First-principles data

Crystal & Symmetry & Functional & ΔH$_{f}$ [eV/atom] \\
\hline
Cd$_{2}$Zn$_{2}$STe$_{3}$ & P3m1 & PET-OMAD-S (machine-learned potential) & -0.39 \\
Cu$_{2}$In$_{4}$SbPTe$_{4}$ & C222 & r2SCAN+SOC & -0.33 \\